We ran DFT (PBEsol) on Cs2NaYbCl6 (Fm-3m) (+2.4% biaxial strain in the (001) plane, other dimensions held) and found that its electron effective mass m* is 0.38 mₑ.
We ran BLYP on orthorhombic UWB4 (Cmmm) (+3% biaxial strain in the (001) plane) (remark: doubtful) and found that its largest atomic spin magnetic moment is 0.737 Bohr magnetons.